Calculated properties

crystal  symmetry  theory  elastic modulus [GPa]
Ga₁₈In₁₇MnAs₃₅Se  Pm  r2SCAN+rVV10  90
CrGa₃O₆  P2₁/m  r2SCAN+U  214
KY2Th6Al14Te2  R-3m  r2SCAN  113
Bi₇Y₈Te₉  P-4m2  r2SCAN+rVV10  87
MgZn2In4Al3SnSbN12  P1  r2SCAN+rVV10  195
Ni₁₆Si₇PoO₃₂  P-43m  r2SCAN+U  222
InBeMgCuTe₄  I-4  r2SCAN+rVV10  58
Co16MoO4(TeO6)4(TeO3)3  P1  r2SCAN+U+rVV10  77
Ga₁₀Zn₆Ge₉N₂₆  P3  r2SCAN  261
Be₄BPS₄  R3m  r2SCAN  199
Mo₅FeY₁₈O₃₆  P-3  r2SCAN+U  162
Li8Sr8Mg2Ga8Al13SiN31  P1  r2SCAN  203
GdSn22SbO48  Cm  r2SCAN  246
BeS  Cc  r2SCAN  138
Cs₅Rb₁₀Cu₁₅SbO₄₀As₉  Cm  r2SCAN  33
PdBa₂GeSi₂  Pmm2  r2SCAN+rVV10  90